r²SCAN+D3(BJ)-ATM run on hexagonal Ca3SiO5 in No. 186, v_Si⁰, 36-atom cell, from the pure elements finished: E_form = 14.7 eV
HSE run on SrCrNiP2 in I-4m2, Co substituting for Cr, 1 in 5 finished: substitution energy E_sub = -0.9 eV
MS-PBEl run on tantalum tungsten selenide Ta3WSe8, v_Ta⁰ (site 1 of 3) in a sheet, 36-atom cell finished: E_vac − E_F = 5.3 eV
MS1 run on monoclinic In2GaBP4 in No. 6, v_P⁰ (site 4 of 4), 32-atom cell (remark: doubtful: the moment doesn't fit the electron count, so bands are partly filled on this k-mesh) finished: net magnetic moment of the simulation cell (spin only) = 0.666 μB, largest atomic spin magnetic moment = 0.078 μB